Calculated properties

r2SCAN meta-GGA run on HfSi2 [Cmcm, no. 63], C49 structure, axes c < a < b, in tension along [010], other stresses relaxed finished: initial modulus of elasticity = 161 GPa